Computed values

DD-PBE0 on HSE06 geometries run on c-Si, tungsten in an interstitial position (W_i), +1 charge state, S = 1/2, near-C3v symmetry (remark: sensitive to the k-mesh) finished: total spin-up minus spin-down population of the Si atoms = 0.72 electrons, total spin-up minus spin-down population of the W atoms = 0.28 electrons